Computed values

rev-vdW-DF2//r2SCAN+rVV10 gives the reaction MoO2Cl2 → MoO2Cl2* (between the inhibitors) at a full inhibitor layer of trimethoxy(propyl)silane (bound by Si(nPr)(OMe)3 → SiC5H13O2* + CH2O* + ½ H2; 2.0 per nm²) on Mo(110) (clean surface) (1.54 nm² supercell) (remark: not checked against measurements) a reaction energy to the adsorbed products, relative to the separated reactants of -3.55 eV. optB88-vdW//rev-vdW-DF2 predicts that ZnF_ads → Zn_ads + F_ads on the (111) surface of rhodium (remark: this method puts whole depositions too far uphill) has a reaction energy relative to isolated adsorbed species, without coadsorbate interactions of 0.57 eV. rev-vdW-DF2 gives the reaction Ni(CH3N(CH2)CH2CH2N(CH3)CH3)Cl2* → NiCl2* + CH3N(CH2)CH2CH2N(CH3)CH3* on Al/Ni-terminated NiAl(110) (remark: this method puts whole depositions too far uphill) a reaction energy relative to isolated adsorbed species, without coadsorbate interactions of -0.17 eV. rev-vdW-DF2 gives CCHC(C)CHCCHC(a) → CCHC(C)CHC(a) + CHC(a) on the ruthenium (10-11) surface (remark: not checked against measurements) a reaction energy relative to isolated adsorbed species, without coadsorbate interactions of -0.15 eV. RPBE//r2SCAN+rVV10 predicts that the etch step (*Si)2(*SiI)SiI → (*Si)2SiI2 + *Si (I moving from its neighbour; once the site has reacted with 1 I2) on clean Si(100) surface in the p(2×2) buckled-dimer reconstruction (1.18 nm² surface cell) (remark: not checked against measurements; other bonds change too) has a reaction energy (to the product, at the best site found) of 2.52 eV. rev-vdW-DF2 gives CH₂C(CH)O(a) → CHCO(a) + CH₂(a) on the copper (111) surface (remark: not checked against measurements) a reaction energy relative to isolated adsorbed species, without coadsorbate interactions of 0.52 eV. RPBE//rev-vdW-DF2 predicts that the cleavage of CH₃ from Si(CH₃)₃(OC(CF₃)(CHC(CF₃)(O))) to form Si(CH₃)₂(OC(CF₃)(CHC(CF₃)(O))) on Ir(111) (reactant and both products adsorbed) (remark: not checked against measurements) has a reaction energy relative to isolated adsorbed species, without coadsorbate interactions of -0.65 eV. rev-vdW-DF2 predicts that the bond-breaking step that turns adsorbed Ti(CH₃)(NH₃)Cl₃ into adsorbed Ti(CH₃)(NH₂)Cl₃ plus hydrogen adatom on N/Ti-terminated TiN(100) (remark: this method puts whole depositions too far uphill) has a reaction energy relative to isolated adsorbed species, without coadsorbate interactions of 0.57 eV. rev-vdW-DF2 gives the (CH₃)₃CNH₂ + O → CH₃C(CH₂)(CH₃)NH₂ + OH reaction with all species adsorbed on W(110) (remark: not checked against measurements) a reaction energy relative to isolated adsorbed species, without coadsorbate interactions of 0.62 eV. rev-vdW-DF2//r2SCAN+rVV10 predicts that the reaction HfCl4 → HfCl3* + Cl* at a full inhibitor layer of acetic acid (bound by AcOH → C2H3O2* + ½ H2; 7.2 per nm²) on Pt(111) (clean surface) (1.67 nm² supercell) (remark: not checked against measurements; includes a rearrangement of the surface; the inhibitors move aside, over an unknown barrier) has a reaction energy to the adsorbed products, relative to the separated reactants of -1.55 eV. optB88-vdW//rev-vdW-DF2 predicts that the reaction Mo((CH3)3CN)2(CH3NCH2)(N(CH3)2)* → Mo((CH3)3CN)2(N(CH3)2)* + CH3NCH2* on Si-terminated hexagonal MoSi2(10-11) (remark: this method puts whole depositions too far uphill) has a reaction energy relative to isolated adsorbed species, without coadsorbate interactions of -1.21 eV. r2SCAN+rVV10//rev-vdW-DF2 predicts that the Ta(NH)Br*-to-Ta(HBr)N* step on an ε-TaN(10-11) slab terminated by N atoms (remark: this method puts whole depositions too far uphill) has a reaction energy relative to isolated adsorbed species, without coadsorbate interactions of 2.52 eV. RPBE//rev-vdW-DF2 gives the reaction TiI4* + SiI3* → TiI3* + SiI4* on Si-terminated TiSi(210) (axes b < c < a) (remark: this method puts whole depositions too far uphill; an adsorbate has partly split) a reaction energy relative to isolated adsorbed species, without coadsorbate interactions of 0.18 eV. r2SCAN+rVV10 predicts that the etch step *Hf + *OH + HCl(g) → *Hf-Cl + H2O(g) (HCl turning OH into H2O) on aminated monoclinic HfO₂(001) with bridging NH₂ and OH densities of 3.8 and 3.8 nm⁻² (1.06 nm² surface cell) (remark: not checked against measurements; other bonds change too; the surface is metastable, as it has a lower form) has an energy change of reaction, separated reactants to products after desorption of 0.80 eV, an energy of the adsorbed products relative to the separated reactants, before desorption of -1.43 eV and an E_des of the gaseous product of 2.23 eV. ωB97M-V//r2SCAN+rVV10 predicts that the reaction Ru(C6H6)(chd·H)* + H2 → RuH(C6H6)* + chd·H2 on amorphous SiO2 with 4.1 OH per nm², carrying the product of O-H* + Ru(C6H6)(chd) → O-Ru(C6H6)(chd·H)* (1.45 nm² supercell) (remark: not checked against measurements; one patch of a glass that a learned potential made; the precursor's own reaction is doubtful; the reference surface relaxed to a lower form; the slab has a lower form) has a reaction energy to the adsorbed products, relative to the separated reactants of 0.26 eV, a ΔE_r for non-interacting reactants going to non-interacting products of 0.83 eV and a by-product desorption energy of 0.56 eV. r2SCAN+rVV10 predicts that the reaction NH2* + phenol → OPh* + NH3 on a-Si₃N₄ slab terminated by NH₂ (4.3 nm⁻²) and NH (4.3 nm⁻²) (1.16 nm² supercell) (remark: not checked against measurements; its edge-sharing tetrahedra may be unusually reactive; one patch of a glass that a learned potential made; the slab has a lower form) has a reaction energy to the adsorbed products, relative to the separated reactants of -1.25 eV, a ΔE_r for non-interacting reactants going to non-interacting products of -0.73 eV and a by-product desorption energy of 0.51 eV.